Simulation summary

| formula | system | method | remark | result |
|---|---|---|---|---|
| IrAl deposition on IrAl(110) (Al/Ir termination) by two-step thermal ALD with IrF6 dosed before AlH3(N(CH3)3) | doses: 10 Pa for 2 s then 100 Pa for 10 s, with 5 s purges | a mean-field microkinetic model on r2SCAN+rVV10//rev-vdW-DF2 (worse than guessing on published processes) | this model missed its lab check; some by-products' volatility is assumed; saturation is unsure, as dense layers rebuild the surface; growth, with solid C favoured; the co-reactant alone keeps depositing its own metal; may be a numerical spike | net Al growth per cycle (200 °C) 0.21 atoms/nm²; net Ir growth per cycle (200 °C) 0.21 atoms/nm² |
| thermal ALD of RhAl on Al/Rh-terminated RhAl(110) from Rh(Me-amd)(CO)2, then Al(C2H5)3 | doses: 10 Pa for 2 s then 100 Pa for 10 s, with 5 s purges, Me-amd: N,N'-dimethylacetamidinate | a mean-field microkinetic model on rev-vdW-DF2 (worse than guessing on published processes) | this model missed its lab check; growth from the precursor alone may be false; the precursor already loosens a ligand as it lands; the model has no sink for the precursor's carbon, so any that stays limits growth; by-products leave only because the model's crowding weakens their binding; unlimited, CVD-like growth from an endless supply of gas, off the film's composition, with solid C favoured | net Al growth per cycle (100 °C) 0.00 atoms/nm²; net Rh growth per cycle (100 °C) 1.5 atoms/nm²; net Al growth per cycle (200 °C) 0.049 atoms/nm²; net Rh growth per cycle (200 °C) 570 atoms/nm²; net Al growth per cycle (300 °C) 130 atoms/nm²; net Rh growth per cycle (300 °C) 20000 atoms/nm² |
| thermal ALD of CuAl2 on Al-terminated θ-CuAl2(001) from Cu(hfac)(vtms), then Al(C2H5)3 | doses: 10 Pa for 2 s then 100 Pa for 10 s, with 5 s purges, hfac: hexafluoroacetylacetonate, vtms: vinyltrimethylsilane, SiC5H12 | a mean-field microkinetic model on RPBE//rev-vdW-DF2 (worse than guessing on published processes) | this model missed its lab check; the model has no sink for the precursor's carbon, so any that stays limits growth; saturation is unsure, as dense layers rebuild the surface; no growth of CuAl2, with solid Al2O3 favoured; that may be false, as this functional puts deposition too far uphill | net Al growth per cycle (100 °C) 0.00 atoms/nm²; net Cu growth per cycle (100 °C) 0.00 atoms/nm²; net Al growth per cycle (200 °C) 0.00 atoms/nm²; net Cu growth per cycle (200 °C) 0.00 atoms/nm² |
| thermal atomic layer deposition of Al3Ti from Ti(C6H6)2, followed by AlI3 and then H2, on the Al-terminated Al3Ti(110) surface | doses: 10 Pa for 2 s then 100 Pa for 10 s then 100 Pa for 10 s, with 5 s purges | a mean-field microkinetic model on r2SCAN+rVV10//rev-vdW-DF2 (worse than guessing on published processes) | this model missed its lab check; the model has no sink for the precursor's carbon, so any that stays limits growth; etching, with solid TiC favoured; that may be false, as this functional puts deposition too far uphill | net Al growth per cycle (400 °C) -0.63 atoms/nm²; net Ti growth per cycle (400 °C) -0.21 atoms/nm² |
| thermal ALD of RuAl on Al-terminated RuAl(100) from Ru(tmm)(CO)3, then Al(CH3)2Cl, then H2 | doses: 10 Pa for 2 s then 100 Pa for 10 s then 100 Pa for 10 s, with 5 s purges, tmm: trimethylenemethane | a mean-field microkinetic model on r2SCAN+rVV10//rev-vdW-DF2 (worse than guessing on published processes) | this model missed its lab check; growth from the precursor alone may be false; the model has no sink for the precursor's carbon, so any that stays limits growth; the cycles deposit an excess of the co-reactant's metal, off the film's composition, with solid C favoured; the co-reactant alone keeps depositing its own metal | net Al growth per cycle (400 °C) 96 atoms/nm²; net Ru growth per cycle (400 °C) 0.77 atoms/nm² |
| thermal ALD of Al3Ta on Al-terminated Al3Ta(110) from Ta(CH3O)5, then AlH(CH3)2 | doses: 10 Pa for 2 s then 100 Pa for 10 s, with 5 s purges | a mean-field microkinetic model on rev-vdW-DF2 (worse than guessing on published processes) | this model missed its lab check; the model has no sink for the precursor's carbon, so any that stays limits growth; saturation is unsure, as dense layers rebuild the surface; by-products leave only because the model's crowding weakens their binding; growth, with solid Al2O3 favoured; the co-reactant alone keeps depositing its own metal | net Al growth per cycle (200 °C) 4.0 atoms/nm²; net Ta growth per cycle (200 °C) 1.2 atoms/nm² |
| thermal ALD of CoAl on Al/Co-terminated CoAl(110) from Co(EtCp)2, then Al(CH3CH(CH2)CH3)3 | doses: 10 Pa for 2 s then 100 Pa for 10 s, with 5 s purges | a mean-field microkinetic model on rev-vdW-DF2 (worse than guessing on published processes) | this model missed its lab check; the model has no sink for the precursor's carbon, so any that stays limits growth; no growth of CoAl, with solid C favoured; that may be false, as this functional puts deposition too far uphill | net Al growth per cycle (400 °C) 0.00 atoms/nm²; net Co growth per cycle (400 °C) 0.00 atoms/nm² |
| three-step thermal ALD of TiAl on aluminum-terminated γ-phase TiAl(110) with TiCl4, Al(CH3)2Cl and H2 dosed in that order | doses: 10 Pa for 2 s then 100 Pa for 10 s then 100 Pa for 10 s, with 5 s purges | a mean-field microkinetic model on rev-vdW-DF2 (worse than guessing on published processes) | this model missed its lab check; saturation is unsure, as dense layers rebuild the surface; no growth of TiAl, with solid TiC favoured; that may be false, as this functional puts deposition too far uphill | net Al growth per cycle (100 °C) 0.00 atoms/nm²; net Ti growth per cycle (100 °C) 0.00 atoms/nm² |